monoclinic Co4Cu5Ni [P2/m, monoclinic] | EV93 | calculated bandgap 0.00 eV
Yb3InN2 [P63/mmc] | DFT-r2SCAN (remark: 4f levels left out) | calculated bandgap 0.00 eV
tetragonal NiAgGa4 [P4/mmm, tetragonal] | DFT-HSE06 | calculated bandgap 0.00 eV
monoclinic YBiC3N6 [Cm, monoclinic] | DFT-r2SCAN | calculated bandgap 2.24 eV